When an O atom (bonded to 4 Zn at 1.83 to 2.13 Å) in amorphous oxide of In and Zn in the atomic ratio 1:2 (undefected host, quenched structure no. 6) is calculated with HSE06 on r2SCAN geometries (remark: such values missed their lab check; a learned potential made the glass), the ¹⁷O NMR quadrupolar coupling parameter C_Q is 2.34 MHz. When a substitutional Pt impurity at the Ti site in tetragonal SrTiO3 (charge +1, spin 1/2, about C1 symmetry, nucleus: Ti with 6 O at 1.84 to 2.07 Å, 3.98 Å from the atom with the most spin) is calculated with r2SCAN on HSE06 geometries (remark: hardly checked against measurements for such a metal; some of the distortion may be the host's own; in a test radical the isotropic part was over 25% off the all-electron value), the isotropic hyperfine parameter a for ⁴⁷Ti is 0.97 MHz and the A_dip(⁴⁷Ti) (A∥ = A_iso + 2A_dip) is 0.02 MHz.